monoclinic LuSc2N3 (C2/m, No. 12), tin incorporated on the lutetium sublattice (SnLu), sublattice concentration 1/5
functional: GGA-PBE
lattice constant a: 5.626 Å
lattice constant b: 9.747 Å
lattice constant c: 3.247 Å
mean distance from the doped site to its 6 nearest neighbours: 2.282 Å
change in volume per atom: -0.937 %